compound	system	theory	remark	lattice thermal conductivity at 300 K (1e17 defects/cm³) [W/(m K)]	lattice thermal conductivity at 300 K (1e18 defects/cm³) [W/(m K)]	lattice thermal conductivity at 300 K (1e19 defects/cm³) [W/(m K)]	lattice thermal conductivity at 300 K (1e20 defects/cm³) [W/(m K)]
4H-SiC	Al(C), 4H, Al displaced from the h C lattice site like an interstitial adjacent to a vacancy, +3 charge state, 2 unpaired electrons, no free-carrier scattering, directional average	PBEsol (partly with r2SCAN force constants) + T-matrix and Boltzmann transport	the same calculation in r2SCAN missed its lab check on dopants that give free carriers; the defect's scattering is probably a little low; leaves out scattering by the defect's spin or reorientation; from a small supercell, whose images affect the defect strongly	421	389	269	121